Simulation summary

- Si(100)-(2×1), with one H on each dimer atom, reaction Si-H* + Ta(NtBu)(NEt2)3 → Si-Ta(NtBu)(NEt2)2* + HNEt2 (ligand exchange on a hydrogen-ended surface), 1.18 nm² cell: HSE06-D3(BJ)//r2SCAN+rVV10 (remark: crowded by its periodic images; its k-points omit Γ, so the gap may be too wide) computed electronic gap of the thin slab model with its surface states in the TS structure 2.05 eV